| Crystal | Symmetry | Case | Functional | Result |
|---|---|---|---|---|
| ThNI | P4/nmm | - | r²SCAN, of the electrons alone, at long wavelengths | double refraction 0.257; RI 2.387 |
| CsRbSe | Pnma | temperature: 300 | Boltzmann equation in PET-MAD, on a structure that the potential relaxed and DFT didn't | MLIP-BTE fraction of phonon thermal conductivity arising from intermode tunneling at 300 K 18 %; fractional four-phonon scattering rate Γ4/Γ_tot of heat-carrying phonons at 300 K from the Boltzmann transport equation (BTE) using an ML interatomic potential 15 %; Λ50 at 300 K (phonon BTE, MLIP) 8.7 nm |
| Y2PdIn | Fm-3m | - | r2SCAN | spectrally averaged (700–1350 nm) volume-normalised absorption of a small nanosphere in water 11.5 μm² per μm³; spectrally averaged (400–700 nm) volume-normalised absorption of a small nanosphere in water 18.5 μm² per μm³ |
| BaCrS2Br | P4/mmm | - | r²SCAN+rVV10 | largest local moment 2.89 μB; magnetisation μ0M 0.00 T; Fermi-level spin polarization magnitude 0.0 %; E(lowest non-FM order) − E(FM) -86 meV per magnetic atom |